At the DFT (r2SCAN) level, an In atom (with a share of the trapped electrons; neighbours O at 2.04, 2.10 and 2.30 Å; nearest metal Zn at 2.73 Å; 1.82 Å from the defect) at an O vacancy holding one H (charge -1; as H on metal; the missing O was bonded to 1 In and 2 Zn; nearest metals Zn at 1.6 Å, Zn at 1.8 Å, In at 1.8 Å, In at 2.8 Å and Zn at 2.8 Å) in a-In–Ga–Zn–O with cation ratio In:Ga:Zn = 1:1:4 (remark: a learned potential made the glass; metals trap two of the electrons, and in HSE06 such forms are almost never as stable as charge +1) shows an increase in s-electron count within the atomic sphere relative to the same atom without the defect of 0.12.